Calculated properties

In3GaN4 (space group Pm), +1.5% shear strain between [001] and [010] / MACE-MPA-0+D3(BJ) (machine-learned potential) / ΔE vs. the undeformed cell: 0.559 meV atom⁻¹ / shear component of the stress tensor: 0.818 GPa
Sn4S5Se3 (space group P3m1), +2.4% biaxial strain in the (0001) plane, other dimensions held / MACE-MPA-0+D3(BJ) (machine-learned potential) / ΔE vs. the undeformed cell: 11.88 meV atom⁻¹ / average in-plane normal stress (+ tensile, − compressive): 3.151 GPa
germanium monoselenide, sheet, -1.5% biaxial strain in its plane / PET-OMat-S (machine-learned potential) (remark: doubtful: it relaxed to a cell whose proportions differ from the given one's by over 8%) / ΔE vs. the undeformed cell: 3.141 meV atom⁻¹ / mean in-plane 2D stress (positive = tensile): -0.825 N/m
Ni9Ga3C (space group P4/mmm), +1.5% biaxial strain in the (001) plane / PET-OMat-S (machine-learned potential) / ΔE vs. the undeformed cell: 3.274 meV atom⁻¹ / average in-plane normal stress (+ tensile, − compressive): 3.063 GPa
sodium manganese dioxide (space group P-1), -3.6% biaxial strain in the (001) plane / PET-OMat-S (machine-learned potential) / ΔE vs. the undeformed cell: 24.73 meV atom⁻¹ / average in-plane normal stress (+ tensile, − compressive): -10.39 GPa
WMoSSe3 (space group P3m1), +2% biaxial strain in the (0001) plane, other dimensions held / PBE+D3(BJ) / ΔE vs. the undeformed cell: 11.00 meV atom⁻¹ / average in-plane normal stress (+ tensile, − compressive): 4.558 GPa
ilmenite-type manganese metastannate, -1.5% biaxial strain in the (0001) plane / rigid-ion Morse (force field) / ΔE vs. the undeformed cell: 5.345 meV atom⁻¹ / average in-plane normal stress (+ tensile, − compressive): -4.759 GPa
LiAuO (space group Fddd), -2.25% uniaxial strain along [100] / MACE-MPA-0 (machine-learned potential) / ΔE vs. the undeformed cell: 1.848 meV atom⁻¹ / uniaxial stress (+ tensile, − compressive): -1.970 GPa
w-boron nitride, +2% biaxial strain in the (10-10) plane, other dimensions held / DFT-PBE / ΔE vs. the undeformed cell: 14.51 meV atom⁻¹ / average in-plane normal stress (+ tensile, − compressive): 18.63 GPa
tantalum dioxyfluoride (space group P4_2/mmc), -3% biaxial strain in the (001) plane / PET-OMat-S (machine-learned potential) / ΔE vs. the undeformed cell: 45.17 meV atom⁻¹ / average in-plane normal stress (+ tensile, − compressive): -16.95 GPa
CdHg2Te3 (space group Imm2), +1.2% biaxial strain in the (001) plane / Stillinger-Weber (force field) / ΔE vs. the undeformed cell: 1.590 meV atom⁻¹ / average in-plane normal stress (+ tensile, − compressive): 0.619 GPa
Zr3WRu2Si3 (space group Amm2), +1% biaxial strain in the (100) plane / MACE-MPA-0 (machine-learned potential) / ΔE vs. the undeformed cell: 2.498 meV atom⁻¹ / average in-plane normal stress (+ tensile, − compressive): 2.467 GPa
delafossite copper tantalum nitride (space group R-3m), -1% uniaxial strain along [1-100] / PET-OMAD-S (machine-learned potential) / ΔE vs. the undeformed cell: 0.848 meV atom⁻¹ / uniaxial stress (+ tensile, − compressive): -2.557 GPa
delta′-Ti2N (space group I41/amd), -2.4% biaxial strain in the (001) plane / GFN1-xTB (tight binding) / ΔE vs. the undeformed cell: 10.08 meV atom⁻¹ / average in-plane normal stress (+ tensile, − compressive): -6.212 GPa
HfNb2TiC4 (space group C2/m), -1.2% biaxial strain in the (001) plane / MACE-MPA-0 (machine-learned potential) / ΔE vs. the undeformed cell: 6.603 meV atom⁻¹ / average in-plane normal stress (+ tensile, − compressive): -7.874 GPa
HgBa2CuO4 (space group P4/mmm), +1.5% biaxial strain in the (001) plane / MACE-MPA-0 (machine-learned potential) / ΔE vs. the undeformed cell: 3.762 meV atom⁻¹ / average in-plane normal stress (+ tensile, − compressive): 2.061 GPa
Ti8Al4CN3 (space group P-3m1), +2% biaxial strain in the (0001) plane, other dimensions held / CHGNet 0.3.0 (machine-learned potential) / ΔE vs. the undeformed cell: 10.02 meV atom⁻¹ / average in-plane normal stress (+ tensile, − compressive): 5.543 GPa
GeSi5N8 (space group R-3m), +0.8% biaxial strain in the (0001) plane / SevenNet-0+D3(BJ) (machine-learned potential) / ΔE vs. the undeformed cell: 2.754 meV atom⁻¹ / average in-plane normal stress (+ tensile, − compressive): 6.288 GPa
alpha-Ga4GeO8 (space group C2/m), +4.5% shear strain between [010] and [001] / PET-OMat-S+D3(BJ) (machine-learned potential) / ΔE vs. the undeformed cell: 5.887 meV atom⁻¹ / shear component of the stress tensor: 3.732 GPa
Ba2SrTi3O9 (space group P4mm), -2.4% biaxial strain in the (001) plane, other dimensions held / rigid-ion Morse (force field) (remark: doubtful) / ΔE vs. the undeformed cell: 18.02 meV atom⁻¹ / average in-plane normal stress (+ tensile, − compressive): -10.22 GPa
CdZnF4, sheet, +2.4% uniaxial strain along a shortest lattice vector / DFT-PBEsol / ΔE vs. the undeformed cell: 1.980 meV atom⁻¹ / uniaxial membrane stress (negative in compression): 0.937 N/m
Fe4CoPtNi4 (space group Pm), +4.5% biaxial strain in the (001) plane, other dimensions held / DFT-PBE (remark: doubtful) / ΔE vs. the undeformed cell: 58.68 meV atom⁻¹
MgZnAl4O8 (space group F-43m), -3% uniaxial strain along [001] / rigid-ion Morse (force field) / ΔE vs. the undeformed cell: 3.278 meV atom⁻¹ / uniaxial stress (+ tensile, − compressive): -3.576 GPa
Ruddlesden-Popper strontium orthotitanate, +2% biaxial strain in the (110) plane, other dimensions held / DFT-PBE / ΔE vs. the undeformed cell: 9.285 meV atom⁻¹ / average in-plane normal stress (+ tensile, − compressive): 5.344 GPa